DFT results

an unsupported 8-cation-layer (101) slab cleaved from ferroelectric o-ZrO2 (Pca21) (polar axis c, 1×2 cell, with 1 × (F⁻ added on the positive face and O replaced by F on the negative face) per 74 Å² cell) was studied in one-shot HSE06 on r2SCAN+rVV10 orbitals and geometries (remark: this method missed its lab check; the k-mesh can miss a band edge), where its ionization energy (IE) from the bulk VBM at the face with positive polarization charge equals 8.14 eV and its ionisation potential from the bulk valence band maximum at the negatively polarised face equals 8.25 eV.
Within one-shot HSE06 on r2SCAN+rVV10 orbitals and geometries, an M-phase (P21/c) HfO2 (-101) film with 8 layers of metal ions and vacuum on both sides (1×2 cell, bare) (remark: this method missed its lab check; the k-mesh can miss a band edge) is found to have an E_vac − E_VBM(bulk) averaged over both surfaces of 7.77 eV.